First-principles data

GW (G0W0 from r2SCAN) predicts that PbMg2ZnSe4 (space group Pm) (on the lattice of PbCd2ZnSe4) has a theoretical energy gap of 2.05 eV.